DFT results

gaseous ZnCl2(NHMe2), name: dichloro(dimethylamine)zinc by PBE0-D3(BJ)//ωB97X-D3(BJ) (remark: not checked against measurements) → vertical ionization energy 9.87 eV, adiabatic ionization energy (the cation is in loosely held pieces) 8.71 eV, adiabatic electron affinity 0.46 eV, anion vertical detachment energy 1.75 eV
gaseous GeH3(NEt2), name: (diethylamino)germane by ωB97M-V//ωB97X-D3(BJ) (remark: not checked against measurements) → vertical ionization energy 8.05 eV, adiabatic ionization energy 7.51 eV
gaseous Zr(OH)4, name: tetrahydroxozirconium by ωB97M-V//ωB97X-D3(BJ) (remark: not checked against measurements) → vertical ionization energy 11.06 eV, adiabatic ionization energy 10.33 eV
gaseous AlMe3(NHMe2), name: (dimethylamine)trimethylaluminium by ωB97M-V//ωB97X-D3(BJ) (remark: not checked against measurements) → vertical ionization energy 8.88 eV, adiabatic ionization energy 7.87 eV
gaseous HfCl3(SMe), name: trichloro(methanethiolato)hafnium by B2GP-PLYP-D3(BJ)//ωB97X-D3(BJ) (remark: not checked against measurements) → vertical ionization energy 9.76 eV, adiabatic ionization energy 9.21 eV, vertical electron affinity 0.39 eV, adiabatic electron affinity 0.93 eV, anion vertical detachment energy 1.80 eV
gaseous GeMe2(NH2), name: amidodimethylgermanium by PBE0-D3(BJ)//ωB97X-D3(BJ) (remark: not checked against measurements) → vertical ionization energy 7.01 eV, adiabatic ionization energy 5.95 eV, vertical electron affinity 0.42 eV, adiabatic electron affinity 1.10 eV, anion vertical detachment energy 1.85 eV
gaseous WCl(NH2), name: amidochlorotungsten by PBE0-D3(BJ)//ωB97X-D3(BJ) (remark: not checked against measurements; a ground state's spin is unsure) → vertical ionization energy 7.88 eV, adiabatic ionization energy 7.28 eV, vertical electron affinity 0.92 eV, adiabatic electron affinity 1.05 eV
gaseous Ga(MeCp)Me, name: methyl(methylcyclopentadienyl)gallium by B2GP-PLYP-D3(BJ)//ωB97X-D3(BJ) (remark: not checked against measurements) → vertical ionization energy 6.62 eV, adiabatic ionization energy 5.22 eV, vertical electron affinity 0.75 eV, adiabatic electron affinity (the anion is rearranged) 1.61 eV, anion vertical detachment energy (the anion is rearranged) 2.28 eV